| compound | case | functional | remark | result |
|---|---|---|---|---|
| amorphous SiO2 with 4.1 OH per nm² | surface O atom (bonded to H and Si, and to In of the adsorbate; donating an H bond to O; 0.3 Å below the adsorbate-free surface's top heavy atom) beside intact adsorbed InCl3, coverage 0.69 per nm² | r2SCAN ΔSCF on r2SCAN+rVV10 geometries | its lab check passed, but had no case like this; one small patch, and a learned potential made the glass; the surface is metastable, as it has a lower form | O 1s binding energy (referenced to the vacuum level of the adsorbate-free surface, calibrated to one measured line) 539.05 eV; O 1s CLS relative to the substrate component 0.85 eV; initial-state contribution to the O 1s core-level shift relative to the substrate peak 0.85 eV; O 1s core-level shift from the substrate line (final-state part only) 0.00 eV |
| bare NiAl(110) | O atom (bonded to C, and to Al of the surface; accepting an H bond from O) of intact adsorbed hexafluoroacetylacetone (enol), coverage 1.08 per nm² | r2SCAN ΔSCF on r2SCAN+rVV10 geometries | its lab check passed, but had no case like this | O 1s core-level binding energy relative to EF (calibrated against one experimental peak) 531.17 eV |
| HfO₂(1̄11) (monoclinic, hydroxylated, 2.3 terminal OH nm⁻² + 2.3 bridging OH nm⁻²) | O atom (in C3H9HfO3; bonded to C and Hf) of the adsorbed product of the step O-H* + Hf(OMe)4 → O-Hf(OMe)3* + MeOH, coverage 0.76 per nm² | HSE06 ΔSCF on r2SCAN+rVV10 geometries | its lab check passed, but had no case like this; the product may have lower forms | O 1s binding energy (referenced to the vacuum level of the adsorbate-free surface, calibrated to one measured line) 536.76 eV; O 1s CLS relative to the substrate component 1.57 eV |
| amorphous Al₂O₃ with a surface OH density of 7.2 nm⁻² | surface O atom (bonded to H and Al, and to Al of the adsorbate; 0.5 Å below the adsorbate-free surface's top heavy atom) beside intact adsorbed AlMeCl2, coverage 0.90 per nm² | PBEsol ΔSCF on r2SCAN+rVV10 geometries | its lab check passed, but had no case like this; one small patch, and a learned potential made the glass; the surface is metastable, as it has a lower form | O 1s binding energy (referenced to the vacuum level of the adsorbate-free surface, calibrated to one measured line) 538.10 eV; O 1s CLS relative to the substrate component 2.06 eV |
| TaN(001)/a-Al₂O₃/TaN(001) MIM structure with 4.8 added oxygen atoms per nm² | O atom (bonded to 3 Al at 1.76 to 1.80 Å; bonded to the added Al; 2.0 Å into the amorphous Al2O3 from the electrode's outer plane) at Al on Ta's site (0.3 Å outside the electrode's outer plane) in a stack | r2SCAN ΔSCF | atoms' shifts narrowly missed their lab check; one small model of the interface; the stack has a lower, rebuilt form; the oxide's binding energies are probably too high | O 1s core-level binding energy referenced to EF and calibrated against one experimental peak 532.46 eV |
| gaseous tetramethoxohafnium (Hf(OMe)4) | O atom (bonded to C and Hf; one of 4 alike), isolated molecule | HSE06 ΔSCF on r2SCAN+rVV10 geometries | its lab check passed, but lacked some of these elements | oxygen 1s ionisation energy referred to the vacuum level and calibrated against one measured line 536.87 eV; O 1s binding energy shift relative to O bonded to 2 H in gas-phase H₂O -3.03 eV |
| bare amorphous InGaZnO4 | surface O atom (bonded to 2 Zn, and to C of the adsorbate; 0.8 Å below the adsorbate-free surface's top heavy atom) beside intact adsorbed hexafluorobutadiene, coverage 0.86 per nm² | r2SCAN ΔSCF on r2SCAN+rVV10 geometries | its lab check passed, but had no case like this; one small patch, and a learned potential made the glass; a bond of the surface opens | O 1s binding energy (referenced to the vacuum level of the adsorbate-free surface, calibrated to one measured line) 538.43 eV; O 1s CLS relative to the substrate component 2.39 eV; initial-state contribution to the O 1s core-level shift relative to the substrate peak 1.36 eV; O 1s core-level shift from the substrate line (final-state part only) 1.03 eV |
| bare RuAl (110) substrate | O atom (bonded to C; one of 3 alike) of intact adsorbed dicobalt hexacarbonyl tert-butylacetylene, coverage 1.00 per nm² | r2SCAN ΔSCF on r2SCAN+rVV10 geometries | its lab check passed, but had no case like this; at best metastable, as a reacted form is lower | O 1s core-level binding energy relative to EF (calibrated against one experimental peak) 532.84 eV |
| bare GaN(10-10) | O atom (in Cl2MoO2; bonded to Mo, and to Ga of the surface) of reacted MoO2Cl2 (split into ClMoO2 (on Ga and N) and Cl (on Ga)), coverage 1.01 per nm² | r2SCAN ΔSCF on r2SCAN+rVV10 geometries | its lab check passed, but had no case like this; other products may be lower; less sure, as electrons probably drifted into a level that the hole pulls down | O 1s binding energy (referenced to the vacuum level of the adsorbate-free surface, calibrated to one measured line) 536.17 eV |
| hydroxylated monoclinic ZrO2(-111), with 4.5 bridging OH per nm² | surface O atom (bonded to 2 H and Zr; donating an H bond to O; 0.9 Å above the adsorbate-free surface's top heavy atom) beside reacted acetic acid (split into C2H3O2 (on Zr) and H (on O)), coverage 0.75 per nm² | r2SCAN ΔSCF on r2SCAN+rVV10 geometries | its lab check passed, but had no case like this; other products may be lower | O 1s binding energy (referenced to the vacuum level of the adsorbate-free surface, calibrated to one measured line) 537.98 eV; O 1s CLS relative to the substrate component 3.32 eV; initial-state contribution to the O 1s core-level shift relative to the substrate peak 1.40 eV; O 1s core-level shift from the substrate line (final-state part only) 1.92 eV |
| pristine tungsten (110) substrate | O atom (bonded to H and C, and to W of the surface) of intact adsorbed HCOOH, coverage 0.88 per nm² | r2SCAN ΔSCF on r2SCAN+rVV10 geometries | its lab check passed, but had no case like this | O 1s core-level binding energy relative to EF (calibrated against one experimental peak) 533.36 eV |
| Mo(110)-(2×1) with 0.5 ML of O in threefold hollow sites | surface O atom (bonded to 3 Mo, and to Si of the adsorbate; 0.3 Å above the adsorbate-free surface's top heavy atom; one of 2 alike) beside reacted SiH2I2 (split into SiH2 (on O) and 2 × I (on Mo)), coverage 0.89 per nm² | r2SCAN ΔSCF on r2SCAN+rVV10 geometries | its lab check passed, but had no case like this; other products may be lower | O 1s core-level binding energy relative to EF (calibrated against one experimental peak) 531.53 eV |
| bare NiSi (010) substrate (Pnma axes, b < a, c) | O atom (in C3NiO3; bonded to C; one of 3 alike) of reacted Ni(CO)4 (split into C3NiO3 (on Ni and Si) and CO (on Ni)), coverage 0.89 per nm² | RPBE ΔSCF on r2SCAN+rVV10 geometries | its lab check passed, but had no case like this; the thin slab distorts; the surface is metastable, as it has a lower form; other products may be lower | O 1s core-level binding energy relative to EF (calibrated against one experimental peak) 532.77 eV |
| pristine copper (111) substrate | O atom (bonded to C, and to Cu of the surface) of intact adsorbed acetone, coverage 1.14 per nm² | PBEsol ΔSCF on r2SCAN+rVV10 geometries | - | O 1s core-level binding energy relative to EF (calibrated against one experimental peak) 531.86 eV |
| fluorinated wurtzite ZnO(10-10), with 11.9 F per nm² | O atom (in ClMoO2; bonded to Mo) of reacted MoO2Cl2 (split into ClMoO2 (on F, O and Zn) and Cl (on Zn)), coverage 0.75 per nm² | HSE06 ΔSCF on r2SCAN+rVV10 geometries | its lab check passed, but had no case like this; the surface is metastable, as it has a lower form; other products may be lower; less sure, as electrons probably drifted into a level that the hole pulls down | O 1s binding energy (referenced to the vacuum level of the adsorbate-free surface, calibrated to one measured line) 538.17 eV; O 1s CLS relative to the substrate component 0.93 eV |
| sandwich of non-crystalline Al₂O₃ between molybdenum (110) slabs enriched in oxygen by 6.2 atoms per nm² | O atom (bonded to 3 Al at 1.73 to 1.95 Å; 3.4 Å into the amorphous Al2O3 from the electrode's outer plane) in a stack | PBEsol ΔSCF on r2SCAN geometries | atoms' shifts narrowly missed their lab check; one small model of the interface; the stack has a lower, rebuilt form; the oxide's binding energies are probably too high | O 1s core-level binding energy referenced to EF and calibrated against one experimental peak 531.52 eV |
| bare C54-phase TiSi₂(001) | O atom (bonded to H and C, and to Ti of the surface) of intact adsorbed acetylacetone (enol), coverage 0.64 per nm² | PBEsol ΔSCF on r2SCAN+rVV10 geometries | its lab check passed, but had no case like this; the thin slab distorts; the surface is metastable, as it has a lower form | O 1s core-level binding energy relative to EF (calibrated against one experimental peak) 533.29 eV |
| bare AlN (101̄0) substrate | O atom (in C5H7O2; bonded to C, and to Al of the surface; O-C 1.37 Å, O-surface Al 1.75 Å) of reacted acetylacetone (enol) (split into C5H7O2 (on Al and N) and H (on N)), coverage 1.08 per nm² | HSE06 ΔSCF on r2SCAN+rVV10 geometries | its lab check passed, but had no case like this; other products may be lower | O 1s binding energy (referenced to the vacuum level of the adsorbate-free surface, calibrated to one measured line) 535.83 eV |
| Ir(111), with a quarter layer of O in fcc hollows (2×2) | O atom (in C6H5CoO; bonded to C, and to Ir of the surface) of reacted CoCp(CO)2 (split into C6H5CoO (on Ir) and CO (on Ir)), coverage 0.98 per nm² | r2SCAN ΔSCF on r2SCAN+rVV10 geometries | its lab check passed, but had no case like this; other products may be lower | O 1s core-level binding energy relative to EF (calibrated against one experimental peak) 531.02 eV |
| dimerized Si(100) (2×1) with a monolayer of Cl, one on each dimer atom | O atom (in C4H12HfO4; bonded to C and Hf; one of 2 alike) of reacted Hf(OMe)4 (turned into C4H12Cl2HfO4 (with Cl2 from the slab, on Si)), coverage 0.85 per nm² | PBEsol ΔSCF on r2SCAN+rVV10 geometries | its lab check passed, but had no case like this; other products may be lower | O 1s binding energy (referenced to the vacuum level of the adsorbate-free surface, calibrated to one measured line) 536.67 eV |
| (OH + H)/Ge(100)-(2×1) (one pair per dimer, all OH on one side of the row) | surface O atom (bonded to Ge, and to Si of the adsorbate; level with the adsorbate-free surface's top heavy atom) beside the adsorbed product of the step O-H* + SiMe3(NMe2) → O-SiMe3* + HNMe2, coverage 0.78 per nm² | r2SCAN ΔSCF on r2SCAN+rVV10 geometries | its lab check passed, but had no case like this; the product may have lower forms | O 1s binding energy (referenced to the vacuum level of the adsorbate-free surface, calibrated to one measured line) 535.29 eV |
| amorphous SiO2 on amorphous InGaZnO4 (model 2) | mean line of the regular O atoms inside the amorphous SiO2 in a stack | r2SCAN ΔSCF on HSE06 geometries | one small model of the interface; includes this model's interface dipole | O 1s BE vs. amorphous InGaZnO₄ VBM (calibrated to one measured line) 530.58 eV |
| clean anatase-TiO₂(101) slab | surface O atom (bonded to H and 2 Ti; level with the adsorbate-free surface's top heavy atom) beside reacted hexafluoroacetylacetone (enol) (split into C5HF6O2 (on Ti) and H (on O)), coverage 0.86 per nm² | PBEsol ΔSCF on r2SCAN+rVV10 geometries | its lab check passed, but had no case like this; other products may be lower | O 1s binding energy (referenced to the vacuum level of the adsorbate-free surface, calibrated to one measured line) 537.29 eV; O 1s CLS relative to the substrate component 1.63 eV |
| clean hexagonal La₂O₃(0001) | surface O atom (bonded to 4 La; 1.0 Å below the adsorbate-free surface's top heavy atom) beside the adsorbed product of the step SiMe3(NMe2) → SiMe3* + NMe2*, coverage 0.83 per nm² | HSE06 ΔSCF on r2SCAN+rVV10 geometries | its lab check passed, but had no case like this; the product may have lower forms; a little less sure, as it converged slowly | O 1s binding energy (referenced to the vacuum level of the adsorbate-free surface, calibrated to one measured line) 532.91 eV |